Simulation summary

## trigonal GaAlSeS (P3m1, #156)
DFT-LDA results
atomic volume: 22.3 A^3/atom

## LaScNiS3 (P21/m), P substituting for S (4-fold site), 1 in 12
HSE06 hybrid DFT results
energy of substitution: 0.80 eV

## cubic intermetallic TaWCr<sub>2</sub> (Fm-3m, #225)
HSE06 hybrid DFT results
remark: doubtful: it includes the strain energy of another functional's geometry
ΔE<sub>f</sub>: 0.43 eV atom⁻¹

## Cu3Au2Sn (C2)
r²SCAN+SOC results
atomic volume: 15.3 A^3/atom

## tetragonal intermetallic V<sub>7</sub>Sn (I4/mmm, #139)
HSE06 hybrid DFT results
near-Fermi-level density of states (DOS, window half-width ≈ 0.4 eV): 0.758 states/eV per atom

## hexagonal magnesium palladium aluminum germanide (Mg<sub>3</sub>PdAl<sub>3</sub>Ge<sub>2</sub>) (P-62m, #189), (10-10) facet, t<sub>film</sub> = 5.8 Å
HSE06 hybrid DFT results
remark: doubtful: it includes the strain energy of another functional's geometry
surface energy γ: 1.03 J/m2

## cubic Sr<sub>2</sub>NF (Fd-3m, #227), (001) facet, t<sub>film</sub> = 5.3 Å
HSE06 hybrid DFT results
calculated minimum direct band gap: 1.359 eV

## WMo4S4Se6, As substituting for S (site 4 of 4) in a sheet, 25% As
r2SCAN meta-GGA results
remark: doubtful
total magnetic moment per cell: 0.086 μB
largest single-site spin moment (m<sub>max</sub>): 0.022 μB

## orthorhombic strontium rhodium bismuth antimonide (Sr<sub>2</sub>Rh<sub>4</sub>BiSb<sub>3</sub>) (C222, #21), neutral rhodium vacancy defect (site 2 of 3), 30 atoms per supercell, pure elements as reference
r2SCAN meta-GGA results
defect formation enthalpy ΔH<sub>f</sub>: 0.67 eV

## tetragonal Fr<sub>2</sub>WOCl<sub>5</sub> (I4mm, #107), (100) facet, t<sub>film</sub> = 3.6 Å
HSE06 hybrid DFT results
remark: doubtful: it includes the strain energy of another functional's geometry
surface energy γ: 0.10 J/m2

## trigonal tantalum iron lead oxide (TaFe<sub>2</sub>Pb<sub>3</sub>O<sub>9</sub>) (P-3m1, #164), neutral lead vacancy defect (site 2 of 2), 30 atoms per supercell, pure elements as reference
r2SCAN meta-GGA results
remark: doubtful
defect formation enthalpy ΔH<sub>f</sub>: 3.53 eV

## rhombohedral InSbTe<sub>2</sub> (R3m, #160), (11-20) facet, t<sub>film</sub> = 8.6 Å
DFT (PBEsol) results
EA: 3.97 eV